crystal & symmetry & case & theory & remark & result \\
\hline
Y$_2$Cu$_2$Te & P-6m2 & Mn$_\text{Cu}$ center (site 2 of 2), 12.5% Mn-doped & HISS & - & DOS within ~0.4 eV of E$_F$ 0.443 states/eV per atom; spin polarisation near the Fermi level -18.60 %; maximum local spin moment 4.409 μ_B \\
L12 NbRu$_3$ & - & Zn$_\text{Nb}$ center, on 1 of 8 sublattice sites & HSE06 & - & DOS within ~0.4 eV of E$_F$ 0.811 states/eV per atom \\
GaAlAs$_2$ & Cm & V$_\text{Al}$[0] center, 40 atoms/cell & HISS & - & DOS within ~0.4 eV of E$_F$ 0.327 states/eV per atom \\
Cs$_2$TaClBr$_5$ & I4mm & - & HSE06 & - & DOS within ~0.4 eV of E$_F$ 0.403 states/eV per atom \\
Nb$_3$MoS$_7$Se & R3m & V$_\text{S}$[0] center (site 1 of 7), 36 atoms/cell & GFN1-xTB (tight binding) & - & DOS within ~0.4 eV of E$_F$ 0.781 states/eV per atom \\
Mg5ZrTa3 & Imm2 & - & HSEsol & - & DOS within ~0.4 eV of E$_F$ 0.420 states/eV per atom; energy of mixing ΔE$_{mix}$ (reference states: Mg$_5$Zr$_4$ and Mg$_5$Ta$_4$, both in space group I4/mmm) 0.637 meV/atom \\
orthorhombic SrCuO$_2$ & - & Re$_\text{Cu}$ center, on 1 of 8 sublattice sites & r2SCAN & doubtful & DOS within ~0.4 eV of E$_F$ 0.131 states/eV per atom; spin polarisation near the Fermi level -10.28 %; net spin magnetic moment per cell 2.004 μ_B; maximum local spin moment 0.514 μ_B \\
In4N2PAs & R3m & S substituting for N (site 2 of 2), 1 in 8 & PBEsol & - & DOS within ~0.4 eV of E$_F$ 0.126 states/eV per atom \\
Sr$_3$Pt$_4$Zn$_4$ & I-42m & Pt$_\text{i}$[0] center, 33 atoms/cell & r2SCAN & - & DOS within ~0.4 eV of E$_F$ 0.322 states/eV per atom \\
Ta$_7$NbAu$_4$ & I4mm & - & r2SCAN & - & DOS within ~0.4 eV of E$_F$ 0.654 states/eV per atom; energy of mixing ΔE$_{mix}$ (reference states: Nb$_2$Au and Ta$_2$Au, both in space group P4/nmm) 0.726 meV/atom \\
Ti5Se4 & I4/m & - & HISS & - & DOS within ~0.4 eV of E$_F$ 0.479 states/eV per atom \\
CaMgY$_2$Au$_4$ & R-3m & Zr$_\text{Ca}$ center, on 1 of 4 sublattice sites & vdW-DF2 & - & DOS within ~0.4 eV of E$_F$ 0.596 states/eV per atom \\
Hf$_3$Nb$_3$TiC$_7$ & Cm & Nb$_\text{Hf}$[0] center (site 3 of 3), 42 atoms/cell & r²SCAN+SOC & - & DOS within ~0.4 eV of E$_F$ 0.256 states/eV per atom \\
cubic spinel CuCr$_2$O$_4$ & - & O$_\text{i}$[0] center, 28 atoms/cell & r2SCAN & - & DOS within ~0.4 eV of E$_F$ 0.362 states/eV per atom; spin polarisation near the Fermi level 99.86 %; net spin magnetic moment per cell 20 μ_B; maximum local spin moment 2.499 μ_B \\
Heusler CrRu$_2$Sn & - & - & LDA & not the ground state & DOS within ~0.4 eV of E$_F$ 0.686 states/eV per atom; spin polarisation near the Fermi level 88.46 %; maximum local spin moment 2.216 μ_B; magnetocrystalline anisotropy energy (MAE, easy axis positive) 0.000 meV/atom; MAE density (easy axis if positive) 0.000 MJ/m³; orbital magnetic moment of the most magnetic element -0.006 μ_B \\
VMoC & P3m1 & - & r2SCAN & - & DOS within ~0.4 eV of E$_F$ 0.487 states/eV per atom \\
PtNi$_4$ & I4/m & - & r2SCAN & - & DOS within ~0.4 eV of E$_F$ 1.125 states/eV per atom; spin polarisation near the Fermi level -72.98 %; maximum local spin moment 0.845 μ_B \\
Zr$_2$Cu$_2$Si$_2$AsP & P4mm & Cu$_\text{i}$[0] center, 32 atoms/cell & r2SCAN & - & DOS within ~0.4 eV of E$_F$ 0.219 states/eV per atom \\
Zr$_5$AlC$_2$ & P-6m2 & Pb$_\text{Al}$ center, on 1 of 4 sublattice sites & BEEF-vdW & - & DOS within ~0.4 eV of E$_F$ 0.563 states/eV per atom \\
Sr$_2$Zn$_2$HgAl & P-6m2 & - & AM05 & - & DOS within ~0.4 eV of E$_F$ 0.596 states/eV per atom \\
L12 TiIr$_3$ & - & W$_\text{Ir}$ center, 16.7% W-doped & TM & - & DOS within ~0.4 eV of E$_F$ 0.817 states/eV per atom \\
Sr$_2$Pd$_3$ZnAl$_2$Ga$_2$ & I2$_1$2$_1$2$_1$ & - & r²SCAN+SOC & - & DOS within ~0.4 eV of E$_F$ 0.500 states/eV per atom \\
CaRh$_3$Ge$_2$ & P6/mmm & - & PBEsol & doubtful & DOS within ~0.4 eV of E$_F$ 0.448 states/eV per atom \\
corundum-type Ti$_2$O$_3$ & R-3c & Hf$_\text{Ti}$ center, on 1 of 16 sublattice sites & EV93 & doubtful: the average over energy may be far from the value at the Fermi level itself, and can even change the other way & DOS within ~0.4 eV of E$_F$ 0.584 states/eV per atom \\